Calculated properties

Compound  Symmetry  System  Theory  Remark  Result
manganese gallium bismuth oxide (MnGa2BiO8)  #65  -  TM  doubtful: it includes the strain energy of another functional's geometry  enthalpy of formation -1.47 eV/atom
SnGeO3  P21/m  -  r2SCAN+D3(BJ)  doubtful: it relaxed to a cell whose proportions differ from the given one's by over 8%  harmonic mean of the directional hole effective masses 1.056 m_0
C3H12BN  R3m  at 3 GPa  r2SCAN+D3(BJ)  -  CBM effective mass 1.42 m_0
uranium cobalt silicide (UCo5Si3)  #123  +1.5% biaxial strain in the (001) plane  AM05  -  density of states within about 0.2 eV of the Fermi energy 1.641 states/eV per atom; spin polarization around the Fermi energy 28.00 %; max. atomic spin moment ms 1.303 μB